Formula & Case & Method & Remark & Energy at the top of the reaction barrier, taking an isolated uncharged dangling bond plus free H$_2$ plus a hole at the germanium valence-band top as zero [eV] & E$_{final}$ − [E(isolated DB⁰) + E(H$_2$, gas) + E(h⁺ at Ge VBM)] [eV] \\
\hline
Ge DB backed by three Ge atoms near the Ge(001)/GeO$_2$ interface & 1.5 Å into the Ge from interface 2, total charge +1, reaction: Ge-H + H in a bond of the channel → bare Ge + H2 & HISS & one path at one site in one model; not checked against measurements & 1.17 & 0.41 \\